1. In2Te2S [I41md], holes: r2SCAN+SOC peak thermoelectric power factor per relaxation time at room temperature for a thermopower magnitude of 100 μV/K or more 20 ×10¹⁰ W/(m K² s)